DFT results

According to r2SCAN, O2 Pa2 Se1 (#164) has a N(E_F) of 0.71 per eV per atom.

According to r²SCAN+rVV10, Cl6 Eu2 K1 (#162) has a N(E_F) of 1.04 per eV per atom.

At the r2SCAN level, Ag2 Cr3 Ni1 Se8 (#166) shows a N(E_F) of 0.32 per eV per atom.

At the r2SCAN level, Al1 Fe1 Sc1 (#74) shows a N(E_F) of 0.69 per eV per atom.

At the r2SCAN level, Ag3 Au2 Ga1 (#25) shows a N(E_F) of 0.25 per eV per atom.

At the r2SCAN level, As3 Co1 Mn3 Rh2 (#38) shows a N(E_F) of 0.57 per eV per atom.

At the r2SCAN level, Pd4 Si3 Y2 Zn1 (#115) shows a N(E_F) of 0.46 per eV per atom.

According to r2SCAN, Ge3 La1 Ru1 (#107) has a N(E_F) of 0.39 per eV per atom.

According to r2SCAN, Au2TiSn (P4/mmm) has a N(E_F) of 0.46 per eV per atom.

At the r2SCAN level, Mo2 Nb3 Ta2 (#12) shows a N(E_F) of 0.91 per eV per atom.

At the r2SCAN level, Ga2 Ni1 Pd6 (#69) shows a N(E_F) of 0.40 per eV per atom.

According to r2SCAN, Ca4Ga3 (R-3m) has a N(E_F) of 0.52 per eV per atom.